Computed values

Q: What does DFT (r2SCAN) give for the N_{B}–B_{N} center in h-BN (charge 0, at the measured lattice, C1 point symmetry with approximate Cs)?
A: The bond length B-N (the shortest at the defect, 96-site cell, one k-point) is 1.336 Å and the net spin moment is 0 μB.

Q: What does r2SCAN+rVV10 give for H single adatom on anatase TiO2 (101), no adsorbates?
A: The distance to the nearest O atom (at its lowest site) is 0.97 Å, the height above the clean surface's outermost atom (at its lowest site) is 0.56 Å, the Bader charge (at its lowest site) is 0.61 e and the magnitude of its Hirshfeld spin moment (at its lowest site) is 0.00 μB.

Q: What does r2SCAN on r2SCAN+rVV10 geometries give for the reaction Si-Si + HCl → Si-Cl + H-Si of one molecule with one Si-Si bond in a-SiOₓ (x = 1.75, Si40O70 model) (for one 2.29 Å bond taken as typical, between an attacked Si with 3 O and 1 Si nearest neighbours and a leaving Si with 3 O and 1 Si at 108°, 109° and 111° to the bond) (remark: the same calculation in r2SCAN+rVV10 missed its lab check on reaction energies; the glass is a bond-switching model)?
A: The reaction energy (from the free gas and the empty glass, negative if favourable) is 0.72 eV.

Q: What does RPBE on rescaled r2SCAN geometries give for a freestanding 1.07-nm-thick (100)-oriented thin film of Cu [Fm-3m, no. 225] (6 atomic planes, ordered array of 7.8 N adatoms per nm² on the upper surface, at 300 K, current flow in the [001] direction) (remark: not checked against measurements)?
A: The ballistic conductance per width (Fermi level shifted by -0.2 eV) is 9.06 G₀/nm, the ballistic conductance per width (Fermi level shifted by -0.1 eV) is 8.75 G₀/nm, the ballistic conductance per width (Fermi level shifted by +0.1 eV) is 9.35 G₀/nm and the ballistic conductance per width (Fermi level shifted by +0.2 eV) is 9.98 G₀/nm.